Calculated properties

| compound | symmetry | theory | result | measured |
|---|---|---|---|---|
| Na6P4O10·4H2O | P-1, No. 2 | DFT (r2SCAN) | magnetic moment 0.00 μB per atom | - |
| KRh2Sb2 | I4/mmm, No. 139 | r2SCAN+rVV10 | ΔEf -0.53 eV/atom | - |
| BiTeF | P63mc | DD-RSH-CAM with spin-orbit coupling | calculated band-gap energy 0.89 eV | - |
| Tl2PtS2 | Pbam, No. 55 | r2SCAN+rVV10 | volumetric mass density 9.38 g cm⁻³; decomposition energy ΔEd (compound minus competing phases) 21 meV per atom; cohesive energy per atom 3.85 eV/atom | - |
| LuHfO3F | P-1, No. 2 | hybrid DFT (HSE06) | magnetic moment 0.00 μB per atom | - |
| P2O2ClF3 | P2_1, No. 4 | r2SCAN+rVV10 | ΔEf -2.14 eV/atom | - |
| Pb9C36ClF17 | P1, No. 1 | r2SCAN+rVV10 | magnetic moment 0.00 μB per atom | - |
| chalcopyrite CdSnP2 | I-42d, No. 122 | r2SCANh | calculated minimum direct band gap 1.28 eV; volumetric mass density 4.80 g cm⁻³; decomposition energy ΔEd (compound minus competing phases) -27 meV per atom | band gap 1.17 eV (chalcopyrite), density 4.853 g/cm³ (chalcopyrite, X-ray) |